{"compound": "(010)-oriented monoclinic ZrO2 between two (001)-oriented TiN electrodes with O added at an areal density of 5.5 nm⁻²", "system": "F on O's site (2.0 Å into the monoclinic ZrO2(010) from the electrode's outer plane; nearest its centre are F at 0.0 Å, Ti at 2.1 Å and Zr at 2.1 Å) in a stack", "method": "PBEsol on r2SCAN geometries", "remark": "atoms' shifts narrowly missed their lab check; one small model of the interface", "defect-induced Ti 2p core-level binding-energy shift without final-state effects, for an individual atom 2.1 Å from the defect centre [eV]": 0.02, "defect-induced Zr 3d core-level binding-energy shift without final-state effects, for an individual atom 2.1 Å from the defect centre [eV]": 0.19, "defect-induced O 1s core-level binding-energy shift without final-state effects, for an individual atom 2.4 Å from the defect centre [eV]": 0.04, "defect-induced ΔE_B(O 1s) (initial state, averaged over 2 atoms 2.6 Å from the defect center) [eV]": 0.03, "defect-induced Zr 3d core-level binding-energy shift without final-state effects, for an individual atom 2.6 Å from the defect centre [eV]": -0.01, "defect-induced O 1s core-level binding-energy shift without final-state effects, for an individual atom 2.7 Å from the defect centre [eV]": 0.10}